DFT results

We ran r2SCAN+D3(BJ)-ATM+SOC on the (10-10) surface of WRh5 (P-62m) (8.1 Å film) and found that its density of states within about 0.2 eV of the Fermi energy is 1.382 states/eV per atom.